A nanosheet of Mo₂WSe₃Te₃ (Cm, no. 8) (1-layer) was studied in MS0 (remark: doubtful), where its ionization energy equals 4.96 eV. Within LDA, SnCaGeP₂ (R3m, no. 160) (remark: doubtful) is found to have an index of refraction n for 589 nm light of 4.828. Within r²SCAN, a neutral S-on-Se antisite in Cd2Zn2S3Se (R3m) (32-atom cell) is found to have a calculated widest gap in the density of states around EF of 1.667 eV and a calculated energy of the lowest unoccupied state relative to the highest occupied state of 1.667 eV. CoIr₅ (Pm, no. 6) was studied in PBEsol+DMFT, where its largest persistent d-electron local moment in the paramagnet equals 0.662 μB, its largest instantaneous d-shell magnetic moment equals 1.629 μB and its QP mass enhancement equals 1.327. Within r²SCAN, InAuHf (P6̄m2, no. 187) is found to have a density of electronic states g(E) within roughly 0.2 eV on either side of the Fermi level of 0.495 states/eV per atom and an avg. Fermi velocity vF of 5.274 10⁵ m/s. The (11-20) surface of Mg3Pd (P63/mmc) (6.9 Å film) was studied in GGA-PBEsol, where its WF equals 3.89 eV. A (110)-oriented surface of Ti₃CN₂ (Cmcm, no. 63) (8.0-Å-thick slab) was studied in HISS (remark: doubtful: it includes the strain energy of another functional's geometry), where its surface energy equals 2.32 J m⁻². TaMo3Se6Te2 (P-6m2) was studied in HSE, where its density of electronic states g(E) within roughly 0.4 eV on either side of the Fermi level equals 0.237 states/eV per atom. Within HSE, neutral V_Ga (site 1 of 3) in AlGa₅N₆ (C222, no. 21) (24-atom supercell, referenced to the pure elements) (remark: doubtful: it includes the strain energy of another functional's geometry) is found to have an E_f of 7.12 eV. Within WC, a (112̄0)-oriented surface of Ga₂Pd₄LaCa (P6̄m2, no. 187) (8.7-Å-thick slab) is found to have a density of electronic states g(E) within roughly 0.2 eV on either side of the Fermi level of 0.567 states/eV per atom. Within MACE-MPA-0 (machine-learned potential), Ni_Si (site 5 of 5) in silicon carbide (P3m1, no. 156) (sublattice concentration 1/35) is found to have a substitution energy E_sub of 3.02 eV. Fe substituting for In in L12 Pt3In (Pm-3m) (1 in 8) was studied in r²SCAN, where its substitution energy E_sub equals 0.66 eV. Zn_Al (next to 12 Sc) in Al₃Sc₅ (C2/m, no. 12) (sublattice concentration 1/12) was studied in GGA-PBEsol (remark: doubtful: it relaxed to a cell whose proportions differ from the given one's by over 8%), where its density of electronic states g(E) within roughly 0.4 eV on either side of the Fermi level equals 1.052 states/eV per atom. BiIn₂SbS₄ (P2/m, no. 10) was studied in r²SCAN, where its atomic volume equals 25.3 Å³ per atom. Within MACE-MPA-0 (machine-learned potential), CuPdSc (Cmcm, no. 63) (remark: without LO-TO splitting) is found to have a highest Γ-point phonon frequency of 205 cm^-1. Within rVV10, neutral Bi_Se (site 2 of 2) in HBiSe₂O₆ (Cmc2₁, no. 36) (60-atom simulation cell) is found to have a mean outward relaxation of the nearest neighbours around the defect of 0.146 Å and a largest displacement of a host atom of 0.505 Å.